| Compound | Symmetry | Theory | Net magnetic moment [μB per atom] |
|---|---|---|---|
| cadmium hydroxyfluoride | P6₃mc | r2SCAN+rVV10 | 0.00 |